Computed values

Calculations on a (0001)-oriented surface of ZrZn3 (P63/mmc, #194) (thickness t = 4.3 Å) with DFT-HSE06 (remark: doubtful: it includes the strain energy of another functional's geometry) yield a surface energy of 1.35 J/m².

Calculations on ordered Hg0.25Zn0.75S0.5Se0.5 (Pmm2, #25) with DFT-r2SCAN yield a calculated band gap of 1.11 eV.

Calculations on N on the As site (4-fold site) in AlB4P3As2 (R3m, #160) (1 out of 14) with HISS yield a calculated widest gap near the Fermi level of 1.069 eV and a calculated gap between filled and empty levels of 1.069 eV.

With DFT-PBEsol, we obtain for Ta on the Y site in Mg3Y3Ir2Zn (P31m, #157) (1 out of 9) a substitution energy of 1.61 eV.

Calculations on Ni on the Co site (next to 6 Co and 8 Mn) in Mn4Co5Ga (P4/mmm, #123) (1 out of 20) with DFT-r2SCAN yield a density of states within about 0.4 eV of the Fermi level of 0.726 states/eV per atom, a spin polarisation near the Fermi level of 46.82 %, a net spin moment of the cell of 69.06 μB and a largest spin moment on one atom of 3.227 μB.

With HSE03, we obtain for neutral C at an interstitial site in Sc2BiTe (R3m, #160) (simulation box of 28 atoms) a density of states within about 0.4 eV of the Fermi level of 0.414 states/eV per atom.

With DFT-PBEsol, we obtain for Bi on the S site (site 3 of 3) in CdS (R3m, #160) (1 out of 12) a substitution energy of 2.87 eV.

With DFT-HSE06, we obtain for Li on the Cd site in CdP2 (Pna21, #33) (1 out of 8) (remark: doubtful: it includes the strain energy of another functional's geometry) a substitution energy of 0.51 eV.

Calculations on a neutral In vacancy (site 3 of 5) in In5AlP3As3 (P1) (24-atom cell) with DFT-PBEsol yield a calculated widest gap near the Fermi level of 0.489 eV and a calculated gap between filled and empty levels of 0.000 eV.

With DFT (LDA), we obtain for a thin film exposing the (10-10) face of ZrAuIn (roughly 12 angstroms thick, using the ordered phase's crystallographic axes) a density of states within about 0.2 eV of the Fermi level of 0.832 states/eV per atom.

With DFT-PBEsol, we obtain for a (10-10)-oriented surface of ordered YPt2In0.5Ga0.5 (P-3m1, #164) (thickness t = 11.5 Å) a density of states within about 0.2 eV of the Fermi level of 0.497 states/eV per atom.

Calculations on Si at a substitutional site in Pt (1 out of 27) with TM (remark: doubtful: it includes the strain energy of another functional's geometry) yield a substitution energy of -1.57 eV.